| Crystal | Space group | Method | Mean density of states in a window of roughly ±0.2 eV centred on E_F [states/eV per atom] | Fermi-surface average of v_F [10⁵ m/s] | C11 [GPa] | C12 [GPa] | C44 [GPa] | Polycrystalline shear modulus in the Voigt-Reuss-Hill approximation [GPa] |
|---|---|---|---|---|---|---|---|---|
| ZrPtPdZn | Imm2, orthorhombic | PBEsol | 0.584 | 4.821 | 176.0 | 175.8 | 41.29 | 13.29 |